First-principles data

Task: estimate the r2SCAN+rVV10 result for a (0001) slab in vacuum with 4 cation layers cleaved from bulk wurtzite ZnO (space group P6_3mc) (bare, faces named by its polarization as cut) (remark: not checked against measurements; the film left that phase as it relaxed, and what it became depends on the search).
Answer: average bond length d_avg of O coordinated to 3 metal atoms at the surface with negative polarization charge 1.87 Å and ⟨q_Bader⟩ of O bound to 3 cations at the P− face -1.26 e

Task: estimate the rev-vdW-DF2 result for an ordered monolayer of the phosphonic acid C12H27O3P (R-PO(OH)2 → RPO3H* + H*, R = dodecyl, H* on a surface anion) on bare (-111)-oriented monoclinic ZrO2 surface (2.25 molecules per nm², 1 per cell) (remark: protons moved, so the layer isn't quite the equation's product).
Answer: number of gauche defects in the chains 0 per cell, average number of molecule–surface bonds 3 per molecule and avg. bond length, adsorbate O to substrate Zr 2.20 Å

Q: What does ωB97X-D3(BJ) give for gaseous APTES (name: (3-aminopropyl)triethoxysilane)?
A: The zero-point energy is 8.974 eV.

Task: estimate the DFT (r2SCAN) result for interstitial H in amorphous Ga-Zn-O with an Ga/Zn atomic ratio of 5/1 (174-atom sample no. 5) (remark: a learned potential made the glass; not checked against measurements; the RPA puts such levels lower in energy).
Answer: position of the (+1/-1) defect level below the bottom of the conduction band (energetically most favourable site for each charge, hydride centres only at -1) -0.33 eV and E_C − ε(+1/-1) with each charge state at its lowest-energy site -0.25 eV

Q: What does DFT (r2SCAN) give for C on Si's site next to Ge on Si's site in β-Si3N4 in P63/m (charge 0, Cs symmetry, local vibrational mode: the 3rd highest of 4, in a phonon gap) (remark: its lab check passed, but had no case like this; may lie within the host's longitudinal optical band)?
A: The change in harmonic wavenumber when the defect's carbon-12 atom is replaced by carbon-13 is -9.1 cm^-1.

Q: What does HSE06 on r2SCAN+rVV10 cells give for hydrogenated amorphous silicon, with 10% H (remark: a learned potential made the glass)?
A: The theoretical HOMO–LUMO gap including tail states is 1.65 eV.

Q: What does optB88-vdW//r2SCAN+rVV10 give for the reaction O-H* + CoCp2 → O-Co(C5H5)* + CpH (CoCp2 = bis(cyclopentadienyl)cobalt) at a full inhibitor layer of acetic acid (bound by AcOH + OH* → C2H3O2* + H2O; 3.4 per nm²) on amorphous SiO2 with 4.1 OH per 100 Å² of surface (1.45 nm² cell) (remark: not checked against measurements; one patch of a glass that a learned potential made; the slab has a lower form)?
A: The adsorbed-product state energy with respect to the isolated reactants is 0.35 eV and the ΔE_r for non-interacting reactants going to non-interacting products is 0.71 eV.

Task: estimate the PBEsol + dilute-defect thermodynamics result for Lu on Si's site in LuSi in Cmcm (remark: not checked against measurements).
Answer: effective defect formation energy in the stoichiometric compound at low temperature 4.57 eV

Task: estimate the optB88-vdW//rev-vdW-DF2 result for the surface reaction N2H4(ads) → 2 NH2(ads) on Mo(110) with CH2CHCH2 preadsorbed at a coverage of 2.7 nm⁻² (1.12 nm² cell) (remark: the same calculation in rev-vdW-DF2 missed its lab check on clean surfaces' barriers; any barrier to entering the layer is left out).
Answer: transition-state energy relative to the gas-phase reactant -1.04 eV

Task: estimate the RPBE result for the coincidence interface of Cu(111) with Ta-terminated rock-salt TaN(111) (matched at 13:9 surface cells, rotated by 13.9°, TaN strained by -2.3% and -2.3%) (remark: the same calculation in r2SCAN missed its lab check; an idealized interface; the partner has distorted).
Answer: W_ad 3.34 J m-2

Q: What does DFT (r2SCAN) give for an O vacancy near the interface of amorphous Al2O3 on amorphous In3GaZn2O8 (2.6 Å into the amorphous In3GaZn2O8 from interface 1, at a site bonded to 3 In + 1 Zn) (remark: one site in one model; one charge is only metastable; the glass itself may hold the carrier; the defect moves or rebonds away from this site; not converged with the cell's size; a lower structure may be missing; the same calculation in HSE06 missed its lab check)?
A: The thermodynamic transition level ε(+2/+1) relative to the valence band maximum of amorphous In3GaZn2O8 is 1.26 eV.

Q: What does a collision-limit estimate on ωB97M-V//PBE0-D3(BJ) give for the gas-phase reaction [V(OiPr)4]2 → 2 V(OiPr)4 (remark: not checked against measurements; a ground state's spin is unsure)?
A: The log10(k∞,max/s⁻¹) at 200 °C is 10.9 and the log10(k∞,max/s⁻¹) at 300 °C is 12.8.